Computed values

HSE06 on r²SCAN+rVV10 geometries run on a parallel bilayer of WSe2 in AbA BcB stacking, under a vertical pressure of 4 GPa, sites lettered from the bottom, anions in capitals (remark: not checked against measurements) finished: splitting between the two highest valence bands at K = 112 meV, V_top − V_bottom (mean electrostatic potential at each layer's atoms) = -90.2 mV
HSE06 hybrid DFT run on orthorhombic GeAsSe (space group Pnna, orthorhombic), interstitial P (P_i) (remark: a lower state may be missing; this method missed its lab check on levels) finished: spectral width of the emission at T = 300 K (e⁻ capture, initial q = 0) = 0.27 eV
unimolecular rate theory on ωB97M-V//PBE0-D3(BJ) run on gaseous CH2C(OH)CHCO, partial pressure 10 Pa in 100 Pa of N2 (remark: this method missed its lab check on main-group rates; faster routes may be missing; the fastest channel needs a change of spin, so may be far slower; a species has a lower, rearranged form) finished: lg(k_upper / s⁻¹) at 100 °C, one-step unimolecular decomposition, sum over channels = -21.9, lg(k_upper / s⁻¹) at 200 °C, one-step unimolecular decomposition, sum over channels = -13.3, lg(k_upper / s⁻¹) at 300 °C, one-step unimolecular decomposition, sum over channels = -7.8, lg(k_upper / s⁻¹) at 400 °C, one-step unimolecular decomposition, sum over channels = -4.0, temperature for an upper-limit total one-step unimolecular decomposition rate of 0.01 s⁻¹ = 475 °C
r²SCAN+rVV10 run on tetragonal (P42/nmc) ZrO2 with La on 6.25% of the cation sites and Nb on 6.25% of the cation sites, stress-free, one quasi-random Zr28La2Nb2O64 cell finished: ⟨Z*⟩ of La = 4.29 e, ⟨Z*⟩ of Zr = 5.46 e, ⟨Z*⟩ of Nb = 6.05 e, ⟨Z*⟩ of O = -2.71 e
transition-state theory on r²SCAN+rVV10 (no better than guessing on published processes) run on model Mo native-oxide surface (amorphous MoO3, 4.1 OH sites/nm²) with respect to amorphous SiO2 (4.1 OH sites/nm²), initial uptake of dichlorobis(cyclopentadienyl)hafnium with no inhibitor, precursor partial pressure 10 Pa (remark: this method missed its lab check on sticking probabilities; first steps on ideal surfaces, not a film's selectivity; one patch of a glass that a learned potential made; the limits are for a further step that takes 1 s or no time; the reference surface relaxed to a lower form; the slab has a lower form; this approach missed its lab check on selectivity; uptake on SiO2 may be too low; uptake on oxidised Mo is rough) finished: lower limit of log10 of the uptake rate on oxidized Mo over that on SiO2 at 150 °C = 0.0, log10 of the oxidized-Mo/SiO2 uptake rate ratio, upper limit, at 150 °C = 2.0
r2SCAN meta-GGA run on GaP (space group F-43m), in tension along [111], other stresses relaxed finished: elastic modulus E in the small-strain limit = 173 GPa
scalar-relativistic r²SCAN run on isolated neutral O–Sn atom pair, lowest electronic state located, positive if the negative end points away from Sn finished: dipole moment μ at an interatomic distance of 1.1 Å = -1.62 D, dipole moment μ at an interatomic distance of 1.2 Å = -0.20 D, dipole moment μ at an interatomic distance of 1.3 Å = 0.82 D, dipole moment μ at an interatomic distance of 1.4 Å = 1.63 D, dipole moment μ at an interatomic distance of 1.5 Å = 2.30 D, dipole moment μ at an interatomic distance of 1.6 Å = 2.89 D
HSE06 ΔSCF on r²SCAN+rVV10 geometries run on pristine surface of amorphous InGaZnO4, Cl atom (in Cl5Si2; bonded to Si; one of 4 alike) of reacted Si2Cl6 (split into Cl5Si2 (on O and Zn) and Cl (on Ga)), adsorbate coverage of 0.86 per nm² (remark: not checked against measurements; one small patch, and a learned potential made the glass; other products may be lower) finished: Cl 2p3/2 core-level shift with respect to Si-bound Cl in gaseous Si2Cl6 = -0.74 eV
ωB97M-V//r²SCAN+rVV10 run on bare α-Al2O3(0001), reaction Al(dmae)* + Hdmae(g) → Al(dmae)2* + H* (on O) (dmae = 2-dimethylaminoethoxide) at a top Al atom (originally bonded to 3 O), 1.37 nm² cell (remark: not checked against measurements; crowded by its periodic images) finished: energy of reaction for ligand uptake = -3.55 eV
PBE0-D3(BJ)//ωB97X-D3(BJ) run on dissociative electron attachment to gas-phase SiH3(NC4H8) forming NC4H8⁻ and SiH3, ligand: pyrrolidino (remark: not checked against measurements) finished: thermochemical reaction threshold ΔE(0 K) = 3.14 eV
RPBE on rescaled rev-vdW-DF2 geometries run on W substituting for one Si atom at a depth of 3.1 Å in Si-terminated PtSi(011), indexed with b < a < c, W off-site after relaxation (remark: the same calculation in rev-vdW-DF2 missed its lab check on pure metals; a host atom moved far off its site) finished: W_Si defect formation energy with chemical potentials from solid W and solid Si = 2.81 eV, E_seg (vs. equivalent site 5.1 Å deep, negative when this site is preferred) = -0.65 eV
r²SCAN+rVV10 run on α-cristobalite SiO2(101) with 4.9 single silanols per nm², gain peak (mostly the O-H stretch of hydrogen-bonded OH bonded to Si; the higher in wavenumber of 2 such) in the infrared difference spectrum (after less before, reacting groups only, field normal to the surface, 20 cm-1 line width) of the step O-H* + Mo(NtBu)2(NMe2)2 → O-Mo(NtBu)2(NMe2)* + HNMe2, 1.6 nm² cell (remark: such values missed their lab check in r2SCAN+rVV10; the product may have lower forms) finished: harmonic wavenumber = 3608 cm-1
ωB97M(2)//PBE0-D3(BJ) run on gas-phase reaction SbH2(OMe) → SbH3 + HCHO (remark: not checked against measurements) finished: one-step enthalpy of the transition state relative to the reactants at 298 K = 244.7 kJ/mol
transition-state theory on RPBE with r²SCAN+rVV10's prefactor run on isolated Cu adatom on Cu(100) carrying one N atom per four surface atoms (remark: not checked against measurements; the added element's arrangement is assumed) finished: adatom hop rate per path along the easy diffusion direction at 25 °C = 8.8 s⁻¹, adatom hop rate per path along the easy diffusion direction at 100 °C = 2000 s⁻¹, adatom hop rate per path along the easy diffusion direction at 250 °C = 930000 s⁻¹, adatom hop rate per path along the easy diffusion direction at 400 °C = 2.9e+07 s⁻¹
HSE06 on r²SCAN+rVV10 geometries run on Sc in place of Al paired with a vacancy of N at the 180° domain wall on (10-10) in wurtzite AlN, the zigzag inversion boundary IDB*, charge +1, defect at (0.333, 0.667, 0) and (0.333, 0.667, 0.5) of the non-polar parent's cell, one defect per 93 Å² of wall, wall moving held flat (remark: not checked against measurements; uncorrected for its images' field, which can attract the wall) finished: migration barrier for the domain-wall step through the defect, easier direction = 2.775 eV, activation energy for the domain wall to step through the defect (harder direction) = 3.305 eV, maximum cumulative energy rise as the domain wall passes the defect, easier direction = 3.305 eV, overall energy barrier for the domain wall to pass the defect, harder direction = 3.555 eV
RPBE run on O interstitial at the Σ27 boundary joining (1 -4 1) and (-11 -4 5) planes of two bcc W grains, asymmetric, misorientation 35.4°, ML-potential energy ranking 3 of 88 (1 = lowest energy), solute loading 0.78 atoms per nm² (remark: not checked against measurements) finished: impurity segregation energy from the most stable site in the tungsten bulk (negative if the impurity is bound) = -3.03 eV
rev-vdW-DF2//r²SCAN+rVV10 run on AlCl3 on fluorinated r-TiO2(110) with terminal and bridging F densities of 5.2 and 5.2 nm⁻², 0.87 intact molecules per nm² (remark: not checked against measurements; the gap nearly closes, so it's sensitive to the cell and method; depends on the slab's thickness; counts from the monomer, though the vapour can be largely dimers; the surface is metastable, as it has a lower form) finished: adsorption energy, defined as E(adsorbate/surface) − E(surface) − E(free adsorbate) = -0.90 eV
harmonic transition-state theory on optB88-vdW//rev-vdW-DF2 run on the reaction Rh(acac)(cod)* → Rh(acac)* + cod* on Rh(111) precovered with 2.5 CH3 per nm², 1.57 nm² cell, acac: acetylacetonate, cod: 1,5-cyclooctadiene (remark: the same calculation in rev-vdW-DF2 missed its lab check on clean surfaces' barriers; the layer rearranges into a higher form than its reference, and a lower one may exist; the search may have missed a lower arrangement of the layer; DFT didn't follow the whole path; may be too fast, as any rise to the separated fragments isn't counted) finished: log10 k_fwd (s⁻¹) at 200 °C = -2.0, log10 k_fwd (s⁻¹) at 300 °C = 0.8, log10 k_fwd (s⁻¹) at 400 °C = 2.8
r²SCAN-D4//ωB97X-D3(BJ) run on the gas-phase dissociation IrH(PF3) → IrH + PF3 (remark: not checked against measurements; includes a large, rough spin-orbit shift) finished: energy required to break the bond at T = 0 K = 2.51 eV
DD-PBE0 on HSE06 geometries run on diamond cubic Si, interstitial Re (Re_i), charge 0, spin 1/2, about D2 symmetry, nucleus: Si with 4 Si at 2.35 to 2.36 Å, 5.95 Å from the atom with the most spin, mean of 4 alike (remark: sensitive to the k-mesh; the isotropic part lacks core polarization) finished: isotropic part of the ²⁹Si hyperfine tensor = -14.5 MHz, ²⁹Si anisotropic HFCC A_aniso (A∥ = A_iso + 2A_aniso) = -0.78 MHz
r2SCAN meta-GGA run on amorphous In-Zn oxide (In:Zn = 1:2), O atom (neighbours Zn at 2.02 Å (which has 4 O), In at 2.09 Å (6 O), In at 2.11 Å (4 O), Zn at 2.15 Å (5 O); 2.71 Å from the defect) at an O vacancy (charge +1; the missing O was bonded to 4 In; nearest metals In at 1.9 Å, In at 2.1 Å, In at 2.5 Å, Zn at 2.9 Å and In at 2.9 Å) (remark: a learned potential made the glass; it may ionize in a larger cell; this form is never the stable one in HSE06) finished: local s spin magnetization inside the PAW sphere = 0.006 electrons, p-electron spin moment of the atom within its PAW sphere = 0.050 electrons
HSE06 hybrid DFT run on zircon-type ZrSiO4, Al atom occupying a Si lattice site (Al_Si) (remark: not checked against measurements) finished: ZPL of the conduction-band-to-defect transition (initial charge state 0) = 5.83 eV, lattice relaxation energy for electron capture by the 0 charge state = 1.39 eV, average phonon energy for electron capture in charge state 0 = 63 meV, Huang–Rhys factor (lower bound) for electron capture in the 0 charge state = 22.1, classical energy barrier to non-radiative electron capture by the defect in charge state 0 = 3.55 eV, PL peak position for radiative electron capture by the 0 charge state = 4.44 eV
rev-vdW-DF2//r²SCAN+rVV10 run on clean Ru(0001), reaction Hf(NMe2)4 → Hf(NMe2)3* + NMe2* (Hf(NMe2)4 = tetrakis(dimethylamido)hafnium) at a full inhibitor layer of trimethylamine (bound by NMe3 → C3H8N* + ½ H2; 3.2 per nm²), less one molecule per cell,, 1.57 nm² of surface per supercell (remark: not checked against measurements; from a constrained structure, not a true saddle; the inhibitors move aside, over an unknown barrier) finished: ΔETS (vs. separated reactants) = -0.01 eV, ΔE‡ (from the adsorbed state) = 0.85 eV, shift of the transition-state energy by the inhibitor, inhibited less uninhibited surface, each at its best site = 2.55 eV
HSE06 on r²SCAN geometries run on amorphous In-Ga-Zn oxide (In:Ga:Zn = 1:3:6), Zn atom (bonded to 4 O at 1.95 to 2.01 Å), defect-free, quenched sample 1 (remark: such values missed their lab check; a learned potential made the glass) finished: ⁶⁷Zn NMR quadrupolar coupling parameter C_Q = 15.0 MHz
r²SCAN ΔSCF on r²SCAN+rVV10 geometries run on Mo(110) surface with a 1/2 ML (2×1) oxygen overlayer in threefold sites, Ti atom (in Cl3Ti; bonded to 3 Cl, and to 2 O of the surface) of the adsorbed product of the step TiCl4 → TiCl3* + Cl*, adsorbate coverage of 0.89 per nm² (remark: its lab check passed, but had no case like this; its calibration, in a metal, may not carry over; the product may have lower forms; less sure for a transition metal in a compound) finished: Ti 2p3/2 binding energy (referenced to the Fermi level, calibrated to one measured line) = 455.67 eV
ωB97M-V/SMD//B3LYP-D4 run on TS1 for Al–O cleavage by HF in the Al2O3 cluster model Al(OH)F(H2O)-OAl(OH)2(H2O) in aqueous solution, 3 further explicit waters, etchant at 1 mol/L, a path on which the metal first binds the new group; at this point: Al-F forms and H transfer finished: Wiberg bond index (WBI) for the Al-O bond to the departing group = 0.42, net atomic charge of the aluminum centre from intrinsic atomic orbitals = 1.57 e, IAO charge on the leaving O = -0.97 e, Wiberg bond index (WBI) for the incipient Al–F bond = 0.12
rev-vdW-DF2//r²SCAN+rVV10 run on bare TiN(100), reaction Ru(tmm)(CO)3 → Ru(tmm)(CO)2* + CO* (Ru(tmm)(CO)3 = tricarbonyl(trimethylenemethane)ruthenium) at a full inhibitor layer of pyridine (bound by pyridine → C5H4N* + ½ H2; 4.5 per nm²), 1.78 nm² cell (remark: not checked against measurements) finished: adsorbed-product state energy with respect to the isolated reactants = 1.11 eV
r2SCAN meta-GGA run on cubic Ir3Ta (space group Pm-3m, cubic), superlattice intrinsic stacking fault on (111), R = 1/3[-1-12] (remark: rough) finished: normal displacement across the fault (positive for expansion) = -0.03 angstrom
CCSD(T)//PBE0-D3(BJ) run on gas-phase reaction PH2Et → PH + C2H6 (remark: not checked against measurements) finished: reaction enthalpy change, ΔH_rxn (298 K) = 184.9 kJ/mol
ωB97M-V/SMD//B3LYP-D4 with no outer waters run on aqueous conversion of [Y(OH)(H2O)7]²⁺ (dodecahedral, singlet) to [Y(OH)(H2O)6]²⁺ (pentagonal bipyramidal, singlet), equation balanced using liquid H2O (remark: not checked against measurements) finished: standard Gibbs energy change at 25 °C = 4.7 kJ/mol
r²SCAN on r²SCAN+rVV10 geometries run on free-standing HfO2 slab (parent phase: tetragonal P42/nmc, orientation: (112), cation layers: 6), indices based on a 3.6 × 3.6 × 5.2 Å unit cell, bare surfaces, symmetry preserved (remark: not checked against measurements; keeps its phase only while its symmetry is held) finished: surface energy (mean of both faces) = 1.83 J/m2, total energy relative to the bulk m-phase (P21/c) = 839.4 meV per cation, magnitude of the vacuum-level step across the film = 0.00 eV
rev-vdW-DF2 run on SiI3 adsorbed on the ScSi (010) face terminated by scandium and silicon (c axis shortest, b axis longest) (remark: the program warned about an electronic state; some starts fell apart, so it may be short-lived) finished: nearest-neighbour I_ads–Sc_surf distance = 2.91 angstrom, nearest-neighbour Si_ads–Sc_surf distance = 2.69 angstrom, d_max(I-Si) within the adsorbate = 2.81 angstrom